Task: estimate the PBEsol result for ThGe$_{2}$ (thorium digermanide) (Cmmm, #65).
Answer: resistivity at 300 K of a square wire 8 nm wide 48.0 μΩ cm

Task: estimate the PBEsol result for ordered PtHg$_{0.5}$Zn$_{0.5}$ (P4/mmm, #123).
Answer: resistivity at 300 K of a square wire 8 nm wide 15.2 μΩ cm

Q: What does PBEsol give for NbMoN (P4/nmm, #129)?
A: The resistivity at 300 K of a square wire 8 nm wide is 23.1 μΩ cm.

Task: estimate the PBEsol result for ZrGeSb (P4/nmm, #129).
Answer: resistivity at 300 K of a square wire 8 nm wide 34.3 μΩ cm

Q: What does PBEsol give for NiAs-type platinum monobismuthide?
A: The resistivity at 300 K of a square wire 8 nm wide is 21.0 μΩ cm.

Task: estimate the PBEsol result for Rb$_{2}$Au$_{2}$Cd (Immm, #71).
Answer: resistivity at 300 K of a square wire 8 nm wide 19.5 μΩ cm

Task: estimate the PBEsol result for CsZn2Sb2 (I4/mmm, tetragonal).
Answer: resistivity at 300 K of a square wire 8 nm wide 38.2 μΩ cm

Q: What does PBEsol give for SrCd$_{2}$Ge$_{2}$ (I4/mmm, #139)?
A: The resistivity at 300 K of a square wire 8 nm wide is 47.8 μΩ cm.

Task: estimate the PBEsol result for Li$_{6}$TlSb (R-3m, #166).
Answer: resistivity at 300 K of a square wire 8 nm wide 41.9 μΩ cm

Q: What does PBEsol give for Ca$_{2}$PdPt$_{2}$ (Immm, #71)?
A: The resistivity at 300 K of a square wire 8 nm wide is 28.5 μΩ cm.

Q: What does PBEsol give for LiSr$_{2}$Pt$_{2}$ (Immm, #71)?
A: The resistivity at 300 K of a square wire 8 nm wide is 15.4 μΩ cm.

Task: estimate the PBEsol result for Hf$_{2}$TaTc$_{2}$Ir (P4/mmm, #123).
Answer: resistivity at 300 K of a square wire 8 nm wide 25.4 μΩ cm

Q: What does PBEsol give for UHf3C4 (I4/mmm)?
A: The resistivity at 300 K of a square wire 8 nm wide is 22.9 μΩ cm.

Q: What does PBEsol give for Li2Pt2H3 (Pmmm)?
A: The resistivity at 300 K of a square wire 8 nm wide is 6.2 μΩ cm.

Q: What does PBEsol give for cubic antiperovskite La$_{3}$AlN?
A: The resistivity at 300 K of a square wire 8 nm wide is 46.7 μΩ cm.

Task: estimate the PBEsol result for Ni2Ga3 (P-3m1).
Answer: resistivity at 300 K of a square wire 8 nm wide 18.5 μΩ cm

Q: What does PBEsol give for NiPtGe (P4/nmm, #129)?
A: The resistivity at 300 K of a square wire 8 nm wide is 49.7 μΩ cm.

Task: estimate the PBEsol result for HfPdGe (P-62m, #189).
Answer: resistivity at 300 K of a square wire 8 nm wide 152.2 μΩ cm

Q: What does PBEsol give for Ta$_{2}$Te (P4/nmm, #129)?
A: The resistivity at 300 K of a square wire 8 nm wide is 138.9 μΩ cm.

Task: estimate the PBEsol result for ScCuZnAl (F-43m).
Answer: resistivity at 300 K of a square wire 8 nm wide 18.5 μΩ cm

Q: What does PBEsol give for AlB2-type ThAl$_{2}$?
A: The resistivity at 300 K of a square wire 8 nm wide is 59.5 μΩ cm.

Task: estimate the PBEsol result for Ti$_{2}$GaN (P6$_{3}$/mmc, #194).
Answer: resistivity at 300 K of a square wire 8 nm wide 32.3 μΩ cm

Q: What does PBEsol give for B2 YZn (Pm-3m, #221)?
A: The resistivity at 300 K of a square wire 8 nm wide is 74.2 μΩ cm.

Q: What does PBEsol give for Li2IrPd (R-3m)?
A: The resistivity at 300 K of a square wire 8 nm wide is 8.0 μΩ cm.

Q: What does PBEsol give for RhIn$_{2}$ (Fm-3m, #225)?
A: The resistivity at 300 K of a square wire 8 nm wide is 20.2 μΩ cm.

Task: estimate the PBEsol result for CaYNiH5 (I4mm).
Answer: resistivity at 300 K of a square wire 8 nm wide 14.1 μΩ cm

Q: What does PBEsol give for Pd$_{5}$SnSi (P4/mmm, #123)?
A: The resistivity at 300 K of a square wire 8 nm wide is 45.4 μΩ cm.

Q: What does PBEsol give for Nb$_{2}$BAs (P6$_{3}$/mmc, #194)?
A: The resistivity at 300 K of a square wire 8 nm wide is 26.7 μΩ cm.

Task: estimate the PBEsol result for MgNbNi$_{2}$Sb$_{2}$ (P-4m2, #115).
Answer: resistivity at 300 K of a square wire 8 nm wide 67.3 μΩ cm

Task: estimate the PBEsol result for D022 HfGa3 (I4/mmm).
Answer: resistivity at 300 K of a square wire 8 nm wide 28.9 μΩ cm

Q: What does PBEsol give for Ti$_{3}$B$_{2}$C$_{2}$ (R-3m, #166)?
A: The resistivity at 300 K of a square wire 8 nm wide is 40.2 μΩ cm.

Task: estimate the PBEsol result for ScZrP$_{2}$ (R-3m, #166).
Answer: resistivity at 300 K of a square wire 8 nm wide 34.5 μΩ cm